When orthorhombic ScCoIr$_{2}$B$_{2}$ in Cmmm is calculated with r2SCAN meta-GGA, the calculated E$_{g}$^SOC is 0.00 eV.

We ran r2SCAN shifted to the HSE06 gap on monoclinic KNaTlF$_{5}$ in C2/c and found that its n$_{∞}$ is 1.44, its high-frequency dielectric constant ε$_{∞}$ is 2.08, its refractive index at 589 nm is 1.46, its long-wavelength birefringence is 0.029, its birefringence at 589 nm is 0.031 and its reciprocal dispersive power is 48.

When tetragonal Na$_{2}$InAlTe$_{4}$ in I$\bar{4}$ is calculated with r2SCAN+rVV10, the energy separation between the two highest valence bands is 0.36 eV.

We ran r2SCAN meta-GGA on LiHfRhSn in F-43m and found that its E$_{form}$ is -0.77 eV atom⁻¹.

When trigonal BaSr$_{2}$Bi$_{2}$ in P$\bar{3}$m1 is calculated with r2SCAN+rVV10, the cell volume per atom is 43.8 Å³ per atom.

We ran r2SCAN+rVV10 on trigonal AuBi$_{2}$ in P$\bar{3}$m1 and found that its number of electrons in occupied 5d states per Au atom is 9.6, its barycentre of the filled part of the Au 5d band referenced to the Fermi energy is -5.04 eV, its number of electrons in occupied 6s states per Bi atom is 1.9, its barycentre of the filled part of the Bi 6s band referenced to the Fermi energy is -10.92 eV, its number of electrons in occupied 6p states per Bi atom is 3.2 and its barycentre of the filled part of the Bi 6p band referenced to the Fermi energy is -2.86 eV.

We ran r2SCAN meta-GGA on monoclinic RbLiF$_{3}$ in P2$_{1}$/c and found that its average net Bader charge per Rb atom is 0.91 e, its average net Bader charge per Li atom is 0.91 e and its average net Bader charge per F atom is -0.61 e.

We ran r2SCAN meta-GGA on Ni5Cu2Zn4 in P-1 and found that its density of states at the Fermi level is 0.57 per eV per atom.

We ran r2SCAN meta-GGA on NiRhSe6 in P-1 and found that its cell volume per atom is 23.0 Å³ per atom.

When trigonal GaSnTaO$_{6}$ in P$\bar{3}$1c is calculated with r2SCAN meta-GGA, the average electron effective mass is 0.82 m0.

When Ag2Ga2GeO6 in C2/m is calculated with r2SCAN meta-GGA, the effective mass of electrons at an angle of 5° to the normal of the ab plane is 0.32 m0, the m$_{e}$*[010] is 0.48 m0 and the electron effective mass along a direction 5° from [100] is 0.49 m0.

We ran r2SCAN meta-GGA on tetragonal MgCuAg in P4/nmm and found that its plasma energy is 7.80 eV, its rms electron group velocity at E$_{F}$ is 11.4 ×10⁵ m/s, its λ × ρ$_{0}$ is 9.62 ×10⁻¹⁶ Ω m², its ħω_p,min is 7.78 eV, its largest intraband plasma frequency is 7.81 eV and its ρ × λ (best axis) is 9.16 ×10⁻¹⁶ Ω m².

When monoclinic Bi$_{2}$GaS$_{4}$Cl in C2/m is calculated with r2SCAN+rVV10 shifted to the HSE06 gap, the calculated offset of the absorption onset above the band gap is 0.34 eV, the direct absorption onset at α = 10 μm⁻¹ is 3.06 eV, the direct contribution to the absorption coefficient at 589 nm is 0.00 per μm and the ideal solar cell efficiency η (thickness L = 0.5 μm, direct absorption) is 12.0 %.

When monoclinic Y$_{6}$CP$_{2}$Se$_{3}$ in C2/m is calculated with r2SCAN meta-GGA, the reflectance at a wavelength of 450 nm is 27 %, the reflectance at a wavelength of 550 nm is 25 %, the reflectance at a wavelength of 633 nm is 21 % and the reflectance at a wavelength of 650 nm is 19 %.

When Rb2Ti2O5 in C2/m is calculated with r2SCAN meta-GGA, the hole mass along the b-axis is 4.3 m0, the m* of holes at 13° from the normal to (100) is 7.9 m0 and the hole effective mass at 13 degrees from the crystallographic c direction is 21 m0.

We ran r2SCAN meta-GGA on orthorhombic PrNiGe$_{3}$ in Cmmm and found that its optical absorption per unit volume of a small spherical particle in water between 400 and 700 nm is 14 μm²/μm³ and its optical absorption per unit volume of a small spherical particle in water between 700 and 1350 nm is 4.5 μm²/μm³.

When tetragonal NiPdAl$_{2}$ in P4/mmm is calculated with r2SCAN meta-GGA, the E$_{form}$ is -0.74 eV atom⁻¹.

We ran r2SCAN meta-GGA on monoclinic LiAgZrSe$_{3}$ in P2$_{1}$/m and found that its hole mass along the b-axis is 0.29 m0, its hole effective mass m$_{h}$* at 17° to the [101] axis is 1.5 m0 and its hole effective mass m$_{h}$* at 9° to the [10$\bar{1}$] axis is 8.0 m0.

When WCoNiRu in Pmmm is calculated with r2SCAN meta-GGA, the optical absorption per unit volume of a small spherical particle in water between 400 and 700 nm is 7.7 μm²/μm³ and the optical absorption per unit volume of a small spherical particle in water between 700 and 1350 nm is 2.4 μm²/μm³.

When hexagonal Gd$_{5}$Sb$_{3}$ in P6$_{3}$/mcm is calculated with r2SCAN+rVV10, the total spin moment M$_{spin}$ with spin–orbit coupling (SOC) is 38.58 μB per formula unit.

We ran r2SCAN meta-GGA on orthorhombic La$_{6}$Zn$_{5}$Bi in Cmmm and found that its real part of the dielectric function at 633 nm is -6.9 and its imaginary part of the relative permittivity at 633 nm is 22.

Experiment gives WS2 (P63/mmc) a band gap of 1.35 eV (indirect, bulk). We ran r2SCAN + spin-orbit coupling on 2H-WS2 in P63/mmc and found that its SOC-corrected r2SCAN band gap is 1.18 eV.

When Y2ZnTe4 in Pnma is calculated with r2SCAN+rVV10, the mean Y Bader volume is 16.4 Å^3, the mean Zn Bader volume is 16.8 Å^3 and the mean Te Bader volume is 46.0 Å^3.

We ran r2SCAN meta-GGA on orthorhombic Ba$_{4}$PtSi$_{3}$ in Pmm2 and found that its average interband dielectric loss factor ε″ over the 800–2500 nm band is 18.